| compound | system | method | remark | E_seg^FS (substitutional site in bulk Mo → most stable site on either fracture surface, negative = bound) [eV] |
|---|---|---|---|---|
| Nb-doped Σ9 (221)[1-10] symmetric tilt grain boundary in bcc Mo | one solute atom per 0.89 nm² | r2SCAN | not checked against measurements | -0.20 |